Computed values

Pb2SbBr (space group P3m1, no. 156), on the lattice of Pb2SbI
functional: PET-MAD-S 1.6 (machine-learned potential)
lowest zone-center optical phonon frequency (negative if imaginary): 41.56 cm^-1

MgZn3S2Se2 (space group P3m1), -0.75% uniaxial strain along [0001]
functional: PBE
lowest zone-center optical phonon frequency (negative if imaginary): 44.09 cm^-1

In4Te2SeS (space group Cm, no. 8)
functional: PET-OMat-S (machine-learned potential)
lowest zone-center optical phonon frequency (negative if imaginary): -31.18 cm^-1

Si3Ge5 (space group Pmm2, no. 25), +1.5% biaxial strain in the (100) plane
functional: r2SCAN
lowest zone-center optical phonon frequency (negative if imaginary): 84.88 cm^-1